Calculated properties

Q: What does r2SCAN + SOC give for Cl$_6$Cs$_2$RbTl$_3$ in C2/m?
A: The valence spin splitting is 0.00 meV, the valence spin splitting coefficient α is 0.00 eV Å, the conduction spin splitting is 0.00 meV and the conduction spin splitting coefficient α is 0.00 eV Å.